Calculated properties

With PBEsol, we obtain for CaWF6 (Fm-3m) an electronic density of states near the Fermi level (within about 0.2 eV) of 1.805 states/eV per atom. With r2SCAN, we obtain for the (11-20) surface plane of ZnInF6 (R-3) (13.2 Å slab) an electronic density of states near the Fermi level (within about 0.2 eV) of 0.803 states/eV per atom. Calculations on the (010) surface plane of Fe3Ni (Immm) (9.8 Å slab) with r2SCAN yield an electronic density of states near the Fermi level (within about 0.2 eV) of 0.726 states/eV per atom, a spin polarisation near the Fermi level of -63.47 % and a maximum atom-resolved spin moment of 2.956 μ_B. Calculations on a film with its surfaces parallel to the (10-11) planes of Ni2AuIn4 (thickness t ≈ 7 Å (ordered-cell indices), Bi substitution at the outermost In sites) with SOGGA yield an electronic density of states near the Fermi level (within about 0.2 eV) of 0.584 states/eV per atom. With r2SCAN, we obtain for the (10-10) surface plane of CuIn6Sb2 (P-62m) (20.4 Å slab) (remark: doubtful) an electronic density of states near the Fermi level (within about 0.2 eV) of 0.407 states/eV per atom. Calculations on the (110) surface plane of CrTaC2 (P4/mmm) (6.5 Å slab) with HISS yield an electronic density of states near the Fermi level (within about 0.2 eV) of 0.175 states/eV per atom, a spin polarisation near the Fermi level of 47.17 % and a maximum atom-resolved spin moment of 2.612 μ_B. With r2SCAN, we obtain for the (100) surface plane of ScZrAl (I4mm) (11.0 Å slab) an electronic density of states near the Fermi level (within about 0.2 eV) of 0.954 states/eV per atom. With r2SCAN, we obtain for the (11-20) surface plane of Zr2Ni3Sn2 (R3m) (4.3 Å slab) an electronic density of states near the Fermi level (within about 0.2 eV) of 1.107 states/eV per atom. With PBEsol, we obtain for the (11-20) surface plane of Cr2NbMoN4 (P3m1) (4.2 Å slab) an electronic density of states near the Fermi level (within about 0.2 eV) of 0.758 states/eV per atom. With N12, we obtain for IrRh4 (R-3m) an electronic density of states near the Fermi level (within about 0.2 eV) of 1.310 states/eV per atom. With r²SCAN+D4+SOC, we obtain for the (010) surface plane of BaZnGa (Pnma) (9.7 Å slab) an electronic density of states near the Fermi level (within about 0.2 eV) of 0.454 states/eV per atom. Calculations on the (010) surface plane of La2PtCuGe4 (Amm2) (4.3 Å slab) with PBEsol yield an electronic density of states near the Fermi level (within about 0.2 eV) of 0.574 states/eV per atom.